gaseous antimony triiodide (SbI3), I atom (bonded to Sb; one of 3 alike), isolated molecule / r²SCAN+rVV10 / I–Sb bond length: 2.73 Å